Simulation summary

[PET-OMAD-S (machine-learned potential)] ordered Sn0.8Ge0.2S0.6Te0.4 (R3m): E_form = -0.32 eV per atom